Computed values

With revPBE, we obtain for TiMn$_{2}$ Laves phase (ε$_{biax}$ = -2% in the (0001) plane) a density of states within about 0.4 eV of the Fermi level of 1.271 states/eV per atom.
Calculations on WCoNi$_{2}$Si$_{8}$ [P2/m, no. 10] with MS2 yield a density of states within about 0.4 eV of the Fermi level of 0.382 states/eV per atom.
With PBE, we obtain for HfZr2Ta3N6 [Pmm2] (+0.5% biaxial strain in the (010) plane) a density of states within about 0.4 eV of the Fermi level of 0.368 states/eV per atom, an energy relative to the unstrained cell of 1.147 meV/atom and a mean in-plane stress, positive in tension of 3.135 GPa.
With PBE, we obtain for NbFeB [Fmmm, no. 69] a density of states within about 0.4 eV of the Fermi level of 0.731 states/eV per atom and a largest spin moment on one atom of 1.784 μB.
With LDA (VWN), we obtain for Ti$_{3}$MoS$_{7}$Se [P3m1, no. 156] ([11$\bar{2}$0] axis strained uniaxially by +3.6%) (remark: doubtful) a density of states within about 0.4 eV of the Fermi level of 0.366 states/eV per atom.
With PBE+D3(BJ), we obtain for In$_{3}$Sb$_{3}$P$_{4}$As$_{2}$ [Cm, no. 8] a density of states within about 0.4 eV of the Fermi level of 0.214 states/eV per atom.
Calculations on Ni5CuAl6 [Cmmm] (+1.2% shear strain between [001] and [100]) with r²SCAN yield a density of states within about 0.4 eV of the Fermi level of 0.333 states/eV per atom.
Calculations on Mo3ReS5Se3 [Pm] with GFN1-xTB (tight binding) (remark: doubtful: it relaxed to a cell whose proportions differ from the given one's by over 8%) yield a density of states within about 0.4 eV of the Fermi level of 0.290 states/eV per atom, a shear modulus (Hill average) of 18.36 GPa, a Young's modulus (Hill average) of 48.47 GPa and a Poisson's ratio (Hill average) of 0.320.
Calculations on ZrSnS3Te [P3m1] (-1.5% biaxial strain in the (0001) plane) with PBE+D3(BJ) yield a density of states within about 0.4 eV of the Fermi level of 0.265 states/eV per atom, an energy relative to the unstrained cell of 3.717 meV/atom and a mean in-plane stress, positive in tension of -1.589 GPa.
Calculations on Ba$_{4}$As$_{3}$ [I$\bar{4}$3d, no. 220] ([001] axis strained uniaxially by -4.5%) with PBE+D4 yield a density of states within about 0.4 eV of the Fermi level of 0.641 states/eV per atom, an energy relative to the unstrained cell of 13.92 meV/atom and a uniaxial stress, positive in tension of -2.869 GPa.
Calculations on SnGeSe$_{4}$ [P$\bar{3}$m1, no. 164] with PBE+D3(BJ) yield a density of states within about 0.4 eV of the Fermi level of 0.273 states/eV per atom.
Calculations on Si$_{3}$C$_{2}$Ge [Cmc2$_{1}$, no. 36] with PBE (remark: doubtful) yield a density of states within about 0.4 eV of the Fermi level of 0.188 states/eV per atom.
Calculations on TaVN$_{2}$ [P$\bar{6}$m2, no. 187] (P$\bar{6}$m2-ordered, unlike-pair fraction 100%) with r²SCAN yield a density of states within about 0.4 eV of the Fermi level of 0.566 states/eV per atom and an energy relative to the P3m1 order of -8.177 meV/atom.
Calculations on Be$_{5}$Fe$_{2}$Al$_{4}$ [C2/m, no. 12] (ε$_{biax}$ = +1.2% in the (001) plane) with PBEsol yield a density of states within about 0.4 eV of the Fermi level of 0.377 states/eV per atom.
With r²SCAN, we obtain for covellite CuS [P63/mmc] a density of states within about 0.4 eV of the Fermi level of 0.309 states/eV per atom.
With PBE+D3(BJ), we obtain for SbB$_{2}$As$_{3}$ [P$\bar{6}$m2, no. 187] (ε$_{biax}$ = +2% in the (0001) plane) a density of states within about 0.4 eV of the Fermi level of 0.147 states/eV per atom, an energy relative to the unstrained cell of 14.05 meV/atom and a mean in-plane stress, positive in tension of 5.278 GPa.